Simulation summary

the fourth transition state in the aqueous cleavage of the Si-O bond of SiF3-OB(OH)2 (a cluster model of borosilicate glass) by water (3 further explicit waters, in pure water, associative path; at this point: Si-O breaks) was studied in ωB97M-V/SMD//B3LYP-D4, where its Wiberg bond order between the central Si and the leaving O equals 0.25, its intrinsic atomic orbital (IAO) charge on the Si center equals 2.05 e and its leaving-oxygen IAO charge equals -0.72 e.